When CaPdCd (space group Pnma) is calculated with r2SCAN meta-GGA, the resistivity times mean free path along worst axis is 17.1 ×10⁻¹⁶ Ω m².
When Ac5Sn2O12 (space group C2/m) is calculated with r2SCAN meta-GGA, the resistivity times mean free path along worst axis is 115 ×10⁻¹⁶ Ω m² and the spin polarisation of current is -100 %.
We ran r2SCAN meta-GGA on CaNiIn4 (space group Pmma) and found that its resistivity times mean free path along worst axis is 30.1 ×10⁻¹⁶ Ω m².
When Zr2CuIn (space group P4/mmm) is calculated with r2SCAN meta-GGA, the resistivity times mean free path along worst axis is 28.2 ×10⁻¹⁶ Ω m².
We ran r2SCAN meta-GGA on MnRuSi2 (space group P4/mmm) and found that its resistivity times mean free path along worst axis is 10.2 ×10⁻¹⁶ Ω m² and its spin polarisation of current is -15 %.
We ran r2SCAN meta-GGA on Sr2Pd3Au (space group R-3m) and found that its resistivity times mean free path along worst axis is 22.5 ×10⁻¹⁶ Ω m².
When Pd2CuAu3 (space group Cmmm) is calculated with r2SCAN meta-GGA, the resistivity times mean free path along worst axis is 13.7 ×10⁻¹⁶ Ω m².
We ran r2SCAN meta-GGA on Ce2Ni5B4 (space group C2/m) and found that its resistivity times mean free path along worst axis is 33.2 ×10⁻¹⁶ Ω m².